DFT results

gas-phase reaction Ir(acac)(CO)2 + H2 → IrH(CO)2 + Hacac, acac: acetylacetonato / PBE0-D3(BJ) / absolute value of the TS imaginary frequency: 265 cm⁻¹ / d‡(H···H), breaking bond: 0.856 Å / Ir-O distance of the breaking bond at the TS: 2.784 Å / dTS(O-H), forming bond: 1.666 Å / dTS(Ir-H), forming bond: 1.792 Å
Br-adsorbed Pt(111) (θ = 7.5 Br/nm², initially adsorbate-free surface), reaction HBr(g) → Br(surface) + 1/2 H2(g), A = 0.80 nm² per surface cell / RPBE//r²SCAN+rVV10 (remark: r2SCAN+rVV10 missed its lab check; a rebuilt layer, which a real surface needn't reach; r2SCAN+rVV10's magnetism here may be an artefact) / coverage-averaged reaction energy, 0 → this coverage: -0.27 eV